Compound; System; Theory; Remark; Smallest bond length d(Al–Ni) [Å]; max. Al-Ni bond distance [Å]; d_min(Al–Al) [Å]; Length of the longest aluminum–aluminum bond [Å]; d(Al–C_ads) [Å]
bare NiAl(110); "surface Al atom (bonded to 8 Ni and 5 Al, and to C of the adsorbate; 2.0 Å below the adsorbate-free surface's top heavy atom) beside reacted CF (split into C (on Al and Ni) and F (on Al)), coverage 1.08 per nm²"; r²SCAN+rVV10; other products may be lower; 2.46; 2.59; 2.87; 2.93; 2.26